DFT results

1. Zr4Rh (Cc): r²SCAN volume per atom 21.0 Å^3/atom
2. CuMn2CrO6 (P1): r2SCAN+U ratio of bulk modulus to shear modulus 2.32, longitudinal sound velocity 7.48 km s⁻¹, speed of sound (transverse waves) 3.91 km s⁻¹, average sound velocity 4.38 km s⁻¹, Debye temperature 608 K, minimum lattice thermal conductivity 1.9 W m-1 K-1
3. YPtGa3 (I4mm): r²SCAN volume per atom 18.8 Å^3/atom
4. double perovskite Ba2YSbO6: r²SCAN ∂Eg/∂p 80.7 meV/GPa, calculated derivative of the band gap with respect to ln V -11.6 eV, calculated slope of the minimum direct gap vs. ln(V/V0) -11.6 eV, bulk modulus 144 GPa
5. RuPt5 (P4/mmm): r²SCAN absorption cross section per unit volume of a small sphere in water from 400 to 700 nm 9.5 μm²/μm³, absorption cross section per unit volume of a small sphere in water from 700 to 1350 nm 1.6 μm²/μm³
6. C14H14O7Zn (P21): r2SCAN+rVV10 density of states effective mass for electrons 4.5 m0, CB effective density of states at 300 K 2.4e+20 per cm³, energy separation to the next conduction band 0.08 eV, effective hole mass 4.5 m0, density of states effective mass of holes 4.0 m0, hole effective density of states (Nv) at 300 K 2e+20 per cm³
7. SrLaMgZn (F-43m): r²SCAN K0 32 GPa
8. ZnSeO4 (I-4): r2SCAN + SOC r2SCAN band gap with spin-orbit coupling 3.91 eV
9. SrMg2Sn (P4/nmm): r²SCAN principal EFG component Vzz at the Sr site 3.49 ×10²¹ V/m², asymmetry parameter of the electric field gradient at Sr 0.00, magnitude of the Sr quadrupole coupling constant 25.8 MHz, max. NQR freq. (Sr) 4.29 MHz, principal EFG component Vzz at the Sn site 10.2 ×10²¹ V/m², asymmetry parameter of the electric field gradient at Sn 0.00
10. Rh2Ir3Cu (C2/c): r²SCAN density of states at the Fermi level 1.16 per eV per atom
11. Ba2Pd5Au5 (Pmmm): r²SCAN Drude plasma energy ħΩ_p 3.67 eV, rms Fermi velocity ⟨v_F²⟩^(1/2) 6.94 ×10⁵ m/s, ρ0 × λ 27.7 ×10⁻¹⁶ Ω m², minimum plasma frequency 2.71 eV, largest intraband plasma frequency 5.08 eV, best-axis ρλ 16.0 ×10⁻¹⁶ Ω m²
12. Cu2BeSnTe4 (I-4): HSE calculated Eg 0.76 eV